gas-phase reaction Si3H8 → Si(SiH3)2 + H2
functional: PBE0-D3(BJ)
absolute wavenumber of the transition state's imaginary normal mode: 612 1/cm
shortest Si-H distance in the transition state (breaking bond): 1.577 Å
longest Si-H distance in the transition state (breaking bond): 1.656 Å
rTS(H-H, forming): 1.018 Å

gas-phase reaction PH2Cl → PH + HCl
functional: ωB97M-V
absolute wavenumber of the transition state's imaginary normal mode: 626 1/cm
r‡(P···H), breaking: 2.248 Å
r‡(P···Cl), breaking: 2.422 Å
RTS(Cl-H) for bond formation: 1.307 Å

the gas-phase reaction ScH3 + NH3 → ScH2(NH2) + H2
functional: PBE0-D3(BJ)
absolute wavenumber of the transition state's imaginary normal mode: 1122 1/cm
r‡(N···H), breaking: 1.375 Å
r‡(Sc···H), breaking: 2.003 Å
rTS(H-H, forming): 1.020 Å
RTS(Sc-N) for bond formation: 2.078 Å

gas-phase reaction Sn(NEtMe)4 + HF → SnF(NEtMe)3 + HNEtMe
functional: PBE0-D3(BJ)
absolute wavenumber of the transition state's imaginary normal mode: 206 1/cm
r‡(F···H), breaking: 1.155 Å
r‡(Sn···N), breaking: 2.137 Å
RTS(N-H) for bond formation: 1.246 Å
RTS(Sn-F) for bond formation: 2.771 Å

gas-phase reaction Al(CH3)BrCl → AlBr + CH3Cl
functional: PBE0-D3(BJ)
modulus of the imaginary harmonic frequency of the transition structure: 766 1/cm
d(Al–Cl) at the transition state for the bond being cleaved: 2.302 Å
d(Al–C) at the transition state for the bond being cleaved: 2.713 Å
r(C···Cl) of the newly forming bond in the transition structure: 2.255 Å

gas-phase reaction SiCl3OCH3 → SiHCl3 + HCHO
functional: PBE0-D3(BJ)
modulus of the imaginary harmonic frequency of the transition structure: 482 1/cm
d(C–H) at the transition state for the bond being cleaved: 1.579 Å
d(Si–O) at the transition state for the bond being cleaved: 2.081 Å
r(Si···H) of the newly forming bond in the transition structure: 1.556 Å

gas-phase reaction Ge(NEt2)4 + HF → GeF(NEt2)3 + HNEt2
functional: PBE0-D3(BJ)
absolute wavenumber of the transition state's imaginary normal mode: 143 1/cm
r‡(F···H), breaking: 1.441 Å
r‡(Ge···N), breaking: 2.017 Å
RTS(N-H) for bond formation: 1.070 Å
RTS(Ge-F) for bond formation: 2.334 Å

the gas-phase reaction Al(iPr-amd)3 + H2O → Al(OH)(iPr-amd)2 + HiPr-amd, iPr-amd: N,N'-diisopropylacetamidinato
functional: PBE0-D3(BJ)
absolute wavenumber of the transition state's imaginary normal mode: 125 1/cm
r‡(O···H), breaking: 0.999 Å
r‡(Al···N), breaking: 2.987 Å
RTS(N-H) for bond formation: 1.668 Å
RTS(Al-O) for bond formation: 2.876 Å

gas-phase reaction AlH2I → AlH + HI
functional: ωB97M-V
modulus of the imaginary harmonic frequency of the transition structure: 659 1/cm
d(Al–H) at the transition state for the bond being cleaved: 1.728 Å
d(Al–I) at the transition state for the bond being cleaved: 3.019 Å
r(I···H) of the newly forming bond in the transition structure: 1.907 Å

gas-phase reaction Ta(NtBu)H(NEtMe)2 → Ta(NtBu)(NEtMe) + HNEtMe
functional: PBE0-D3(BJ)
absolute wavenumber of the transition state's imaginary normal mode: 1050 1/cm
r‡(Ta···H), breaking: 1.952 Å
r‡(Ta···N), breaking: 2.085 Å
RTS(N-H) for bond formation: 1.258 Å

the gas-phase reaction SiBr4 + NH3 → SiBr3(NH2) + HBr
functional: PBE0-D3(BJ)
absolute wavenumber of the transition state's imaginary normal mode: 127 1/cm
r‡(N···H), breaking: 1.086 Å
r‡(Si···Br), breaking: 3.091 Å
RTS(Br-H) for bond formation: 1.972 Å
RTS(Si-N) for bond formation: 1.844 Å

the gas-phase reaction BH2(vinyl) → BH3 + C2H2
functional: ωB97M-V
absolute wavenumber of the transition state's imaginary normal mode: 341 1/cm
r‡(C···H), breaking: 1.871 Å
r‡(B···C), breaking: 1.750 Å
RTS(B-H) for bond formation: 1.223 Å

gas-phase reaction W(NEtMe)6 → W(NHMe)(NEtMe)5 + C2H4
functional: PBE0-D3(BJ)
absolute wavenumber of the transition state's imaginary normal mode: 1127 1/cm
r‡(C···H), breaking: 1.628 Å
r‡(N···C), breaking: 1.532 Å
RTS(N-H) for bond formation: 1.162 Å

gas-phase reaction PMe3 + H2O → PMe2(OH) + CH4
functional: PBE0-D3(BJ)
absolute wavenumber of the transition state's imaginary normal mode: 704 1/cm
r‡(O···H), breaking: 1.055 Å
r‡(P···C), breaking: 2.346 Å
RTS(C-H) for bond formation: 1.585 Å
RTS(P-O) for bond formation: 2.041 Å

the gas-phase reaction CrO2Cl2 + HF → CrO2FCl + HCl
functional: PBE0-D3(BJ)
absolute wavenumber of the transition state's imaginary normal mode: 556 1/cm
r‡(F···H), breaking: 1.256 Å
r‡(Cr···Cl), breaking: 2.543 Å
RTS(Cl-H) for bond formation: 1.444 Å
RTS(Cr-F) for bond formation: 1.903 Å

gas-phase reaction CH3C(NH)NH2 → CH3CN + NH3
functional: PBE0-D3(BJ)
modulus of the imaginary harmonic frequency of the transition structure: 1751 1/cm
d(N–H) at the transition state for the bond being cleaved: 1.488 Å
d(C–N) at the transition state for the bond being cleaved: 1.598 Å
r(N···H) of the newly forming bond in the transition structure: 1.213 Å